Q: What does GGA-PBEsol give for cubic Sc$_2$RuIr (Fm-3m)?
A: The volume per atom is 16.0 Å³ per atom.

Task: estimate the MACE-MPA-0 (machine-learned potential) result for a neutral In monovacancy (VIn) (site 3 of 7) in trigonal In$_7$AlN$_8$ (P3m1) (48-site supercell, all Δμ = 0 relative to the elemental phases).
Answer: ΔE$_f$ 5.18 eV

Task: estimate the GGA-PBEsol result for tetragonal LaNiAs$_2$ (P4/nmm).
Answer: volume per atom 19.7 Å³ per atom

Task: estimate the HSE result for a B atom occupying a N lattice site (BN) in trigonal Zr$_6$CN (P-31c) (on 1 of 4 sublattice sites).
Answer: density of states N(E) averaged over approximately E$_F$ ± 0.4 eV 0.684 states/eV per atom

Q: What does r²SCAN give for La₂SeSO₂ (Cmc2₁) (remark: doubtful)?
A: The harmonic average of the effective mass of holes over crystal directions is 0.732 m0.

Task: estimate the HSE03+SOC result for a neutral W antisite on the Se site (WSe) (site 6 of 6) in a sheet of PdZrWSe$_6$ (supercell size: 27 atoms).
Answer: density of states N(E) averaged over approximately E$_F$ ± 0.4 eV 0.209 states/eV per atom

Q: What does MACE-MPA-0 (machine-learned potential) give for orthorhombic InGaNSb (Pmn2$_1$)?
A: The volume per atom is 21.8 Å³ per atom.

Task: estimate the GGA-PBEsol result for Pb substituting for Sn (site 3 of 3) in Sn5BiSe6 (C2/m) (1 in 20).
Answer: ΔE$_{sub}$ -0.16 eV